Computed values

According to harmonic transition-state theory on optB88-vdW//rev-vdW-DF2, loss of a C atom from CCHC* to the Ru(0001) surface, leaving CHC* + C* (remark: the same calculation in rev-vdW-DF2 missed its lab check on barriers) has a base-10 logarithm of the forward reaction rate constant in s⁻¹ at 200 °C of 3.9, a base-10 logarithm of the forward reaction rate constant in s⁻¹ at 300 °C of 5.6, a base-10 logarithm of the forward reaction rate constant in s⁻¹ at 400 °C of 6.8 and a log10 kb (s⁻¹ per site, unit coverages) at 300 °C of 2.2. According to harmonic transition-state theory on rev-vdW-DF2, the reaction AlH(N(CH3)2)* → Al(N(CH3)2)* + H* on Mo(110) (remark: this method missed its lab check on barriers; a bond is so stretched that an adsorbate may be little more than its pieces) has a base-10 logarithm of the forward reaction rate constant in s⁻¹ at 200 °C of 12.9, a base-10 logarithm of the forward reaction rate constant in s⁻¹ at 300 °C of 12.9 and a base-10 logarithm of the forward reaction rate constant in s⁻¹ at 400 °C of 12.9.